DFT results

an adatom of F on free-standing monolayer 2H-WTe2
functional: rev-vdW-DF2
remark: a carrier spreads over the cell; one charge is never the lowest in HSE06 (negative U); its spin or shape changed in this method; such values missed their lab check
(+1/0) thermodynamic transition level above the valence band edge: 0.10 eV
(+1/0) thermodynamic transition level below the conduction band edge: 1.00 eV
CTL (+1/0) w.r.t. vacuum: -4.80 eV
(0/-1) thermodynamic transition level above the valence band edge: 0.34 eV
(0/-1) thermodynamic transition level below the conduction band edge: 0.76 eV
CTL (0/-1) w.r.t. vacuum: -4.56 eV

the aqueous cleavage of the In-P bond of In(OH)2(H2O)-PH2 (a cluster model of InP) by acid hydrolysis with H3O⁺, 4 further explicit waters, etchant at 1 mol/L, hydrolysis
functional: B3LYP-D4/C-PCM
remark: this method missed its lab check; the metal has fewer neighbors than in many solids, so may react far more easily than its film; the metal may hold too few waters; ωB97M-V's barriers on metals are below measured ones
free-energy increase ΔG at 25 °C between the two states identified by ωB97M-V as setting the barrier: 89.2 kJ/mol